Calculated properties

[PBEsol] tetragonal K₂OsCl₅Br [I4mm, no. 107]: magnetic moment = 0.22 μB per atom